Computed values

the gas-phase addition Ta((CH3)3CN)(N(CH3)2)3 + BCl3 → Ta(BCl2NC(CH3)3)(N(CH3)2)3Cl by ωB97X-D3(BJ) (remark: a species has a lower, rearranged form) → Hirshfeld charge on the Ta in the product 0.68 e, Hirshfeld charge on the B in the product 0.14 e